With HSE06 ΔSCF on r2SCAN+rVV10 geometries, we obtain for an O atom (in C12H29O4Zr; bonded to C and Zr; one of 3 alike) of reacted Zr(OiPr)4 (turned into C12H29O4Zr (with H from the slab, on O)) on α-cristobalite SiO2(101) with 4.9 single silanols per nm² (coverage 0.61 per nm²) (remark: not checked against measurements; other products may be lower) a core-level O 1s binding-energy shift (relative to O bonded to C and Zr in gaseous Zr(OiPr)4) of -0.51 eV.